A Ga atom (bonded to 5 O at 1.86 to 2.10 Å) in amorphous Ga-Zn-O with Ga:Zn = 5:1 (defect-free, melt-quenched sample 2) was studied in HSE06 on r2SCAN geometries (remark: such values missed their lab check; a learned potential made the glass), where its ⁷¹Ga C_Q equals -16.6 MHz.
Within harmonic transition-state theory on r2SCAN+rVV10//rev-vdW-DF2, Cl atom transfer from adsorbed SiCl2I to the Si-terminated C54-TiSi2(111) surface, leaving SiClI* (remark: the same calculation in rev-vdW-DF2 missed its lab check on barriers) is found to have a log10 of the forward rate constant in s⁻¹ at 200 °C of 9.7, a log10 of the forward rate constant in s⁻¹ at 300 °C of 10.2, a log10 of the forward rate constant in s⁻¹ at 400 °C of 10.6 and a log₁₀(k_−1/s⁻¹), reverse step, per site with θ = 1 for each reacting adsorbate, T = 300 °C of 10.7.
Within HSE06-D3(BJ)//r2SCAN+rVV10, the reaction aniline → NHPh* + H* (by N-H scission) on aminated monoclinic HfO2(001), with 3.8 bridging NH2 and 3.8 bridging OH per nm² (1.06 nm² cell) (remark: not checked against measurements; the slab has a lower form) is found to have a reaction energy before product desorption, relative to the separated reactants of -0.53 eV.
Cr on Zr's site in ZrO2 [Pca21] was studied in G0W0 from r2SCAN + r2SCAN relaxation energies (remark: less sure for a partly filled d or f shell; the host's gap may be too narrow; not converged with the cell's size; not checked against measurements), where its E(2+/1+) - E_VBM equals 0.89 eV.
Within rev-vdW-DF2, a single As-for-Ni substitution 5.0 Å under the mixed Ni–Si termination of NiSi(010) (axes chosen so that b < a < c) is found to have a z(As) − z(top atoms of clean surface) of -4.88 Å, an off-site displacement of As of 0.21 Å, a nearest-neighbor As–Si distance of 2.44 Å, a nearest-neighbor As–Ni distance of 2.58 Å, a net Bader charge of As of -0.51 e and a largest atomic displacement in the host lattice of 0.37 Å.
The ligand transfer F* + Si(CH3)3(NMe2) → NMe2* + SiF(CH3)3, which hands NMe2 to a top Zn atom (originally bonded to 4 F and 1 O) on fluorinated (10-10) facet of wurtzite-phase ZnO carrying 11.9 F per square nanometre (A = 1.34 nm² per surface cell) was studied in r2SCAN+rVV10 (remark: this method missed its lab check on barriers; a higher saddle may lie on the way; a spin crossing wasn't calculated; its electronic state is in doubt; the barrier may be largely the molecule's release from another site; the path was followed in a higher electronic state; the surface is metastable, as it has a lower form), where its reverse barrier from the adsorbed products equals 0.52 eV.
Within r2SCAN, Mg-segregated Cu(111)/Ru(0001) coincidence interface (one solute atom per 0.72 nm², with Ru strained -2.7% and -2.7% to fit a 13:12 surface-cell match at 16.1° rotation) (remark: not checked against measurements; an idealized interface, with no sites tried inside the Ru; the conductor would break within itself first) is found to have a surface segregation energy of the solute at the Ru fracture surface relative to a substitutional site in bulk Cu (negative = favorable) of -0.59 eV.
Si on C's site next to interstitial C in 4H-SiC [P63mc] (4H polytype, charge 0, C1 symmetry, local vibrational mode: the 3rd highest of 3, mostly of atoms other than the defect's C, in a phonon gap) was studied in HSE06 at r2SCAN's lattice (remark: its lab check passed, but had no case like this), where its harmonic vibrational wavenumber equals 671 cm-1.
Within r2SCAN, an O atom (bonded to 1 In, 1 Ga and 2 Zn; 3.01 Å from the defect) at an O vacancy holding one H (charge -1; as H on metal; the missing O was bonded to 3 In and 1 Zn; nearest metals Zn at 1.9 Å, In at 2.2 Å, In at 2.6 Å, In at 3.1 Å and Zn at 3.7 Å) in a-In–Ga–Zn–O with cation ratio In:Ga:Zn = 1:1:2 (remark: not checked against measurements; a learned potential made the glass; metals trap two of the electrons, and in HSE06 such forms are almost never as stable as charge +1; includes a lasting rearrangement of the glass; without the cell's charged background, about 0.2 eV higher per unit of positive charge; with the core hole its sign may differ) is found to have an initial-state O 1s core-level shift (CLS) from the mean O binding energy in the defect-free film of 0.40 eV and an O 1s binding energy shift without final-state effects, relative to the same atom in the absence of the defect of -0.23 eV.
An In atom (bonded to 6 O at 2.08 to 2.28 Å) in a-In–Ga–Zn–O with cation ratio In:Ga:Zn = 1:3:2 (defect-free, melt-quenched sample 4) was studied in r2SCAN with semicore states (remark: such values missed their lab check, which had only other elements; a learned potential made the glass), where its QCC C_Q for In-115 equals -241 MHz.
Within binary-encounter-Bethe (BEB) theory on Hartree-Fock orbitals with an ωB97M-V threshold, gaseous InH2(OH) (name: dihydrido(hydroxo)indium) (remark: not checked against measurements) is found to have a total electron-impact ionization cross section at 12 eV of 0.162 Å², a total electron-impact ionization cross section at 15 eV of 0.887 Å², a total electron-impact ionization cross section at 20 eV of 2.27 Å², a total electron-impact ionization cross section at 30 eV of 4.13 Å², a total electron-impact ionization cross section at 50 eV of 5.93 Å² and a total electron-impact ionization cross section at 70 eV of 6.46 Å².
rutile TiO2 with 2 Al for Ti and 1 O vacancy in 16 formula units (lowest arrangement found, (100) film at 0% biaxial strain, space group Fmm2, the ideal rutile cell's axes) was studied in PBEsol on r2SCAN+rVV10 geometries (remark: not checked against measurements; functionals give different space groups), where its average aluminum Born charge along a equals 3.92 e, its average Born dynamical charge of Al along b equals 3.92 e, its average c-axis Born charge of aluminum equals 3.47 e, its average titanium Born charge along a equals 5.50 e, its average Born dynamical charge of Ti along b equals 5.50 e and its average c-axis Born charge of titanium equals 7.13 e.
the N_O substitution in the W(110)/amorphous HfO2/W(110) sandwich containing 6.2 extra O per nm² (1.3 Å from the outermost electrode layer at interface 1, site with 1 Hf + 2 W nearest neighbours, areal density 8.8×10¹³ cm⁻²) was studied in r2SCAN (remark: one site in one model; only its sign was checked against measurements), where its ΔΦ_e, positive for increasing effective work function equals 0.01 eV.
the gas-phase dissociative electron attachment e⁻ + CdMe → Cd + CH3⁻ was studied in PBE0-D3(BJ)//ωB97X-D3(BJ) (remark: not checked against measurements), where its thermochemical onset at 0 K equals 0.54 eV.
Cr_Ga in beta-gallium(III) oxide [C2/m] (Ga sublattice position coordinated by 6 O atoms, mean separation 2.00 Å, total spin magnetization 2 μB (charge state +1), 3 μB (charge state 0)) was studied in HSE06 + one-dimensional multiphonon theory (remark: the host also self-traps holes; such values missed their lab check badly, and real capture can be far faster), where its direct multiphonon hole capture cross-section at room temperature, charge state 0 equals 5e-16 cm², its direct multiphonon hole capture cross-section at 150 K, charge state 0 equals 6.7e-16 cm², its direct multiphonon hole capture cross-section at 450 K, charge state 0 equals 4.3e-16 cm², its C_p (300 K, direct multiphonon capture, defect charge q = 0 before capture) equals 3e-09 cm³/s and its local Arrhenius activation energy of the cross-section for capturing a hole at charge 0, near 300 K equals -0.01 eV.
Within r2SCAN-D4//ωB97X-D3(BJ), gaseous Ta(NEt)Cl3 (name: trichloro(ethylimido)tantalum) (remark: not checked against measurements) is found to have a vertical ionization potential of 9.40 eV, a first adiabatic ionization energy of 8.89 eV, a vertical electron affinity of 0.64 eV, an adiabatic electron affinity (EA_a) of 1.04 eV and an E(neutral) − E(anion) at the anion's equilibrium geometry of 1.63 eV.